PBEsol on r2SCAN+rVV10 geometries run on substrate-free ZrO2 film with a thickness of 8 cation layers, cut parallel to the (110) plane of the polar Pca21 crystal, polar c axis, 2×1 supercell, clean surfaces (remark: not checked against measurements) finished: surface formation energy (mean of both faces) = 1.53 J m⁻², E_rel (reference: bulk monoclinic P21/c) = 494.9 meV per cation, energy of the parent bulk crystal relative to the bulk monoclinic (P21/c) phase = 52.3 meV per cation, absolute value of the vacuum-level discontinuity across the film = 0.01 eV
r2SCAN+rVV10 run on unsupported (-101) nanosheet comprising 8 cationic layers of m-Hf0.5Zr0.5O2 (P21/c), Hf/Zr alternating plane by plane, after adsorption of 1 H2O per side per 35 Å² cell (remark: this method missed its lab check) finished: surface formation energy (mean of both faces, relative to the crystal and free H2O at 0 K) = 0.91 J m⁻², average adsorption energy E_ads per H2O molecule, referenced to the clean slab (negative if favourable) = -1.791 eV
PBEsol on r2SCAN+rVV10 geometries run on freestanding (100)-oriented antipolar Pbca HfO2 thin film with a thickness of 6 cation layers, indexed with a = 10.0 Å, b = 5.2 Å, c = 5.0 Å, coverage of 1 HF per 26 Å² on each surface (remark: not checked against measurements) finished: surface formation energy (mean of both faces, relative to the crystal and free HF at 0 K) = 0.54 J m⁻², total energy referenced to the bulk monoclinic (P21/c) crystal and isolated HF molecules at T = 0 K = 191.0 meV per cation, energy of the parent bulk crystal relative to the bulk monoclinic (P21/c) phase = 42.3 meV per cation, average adsorption energy E_ads per HF molecule, referenced to the clean slab (negative if favourable) = -2.305 eV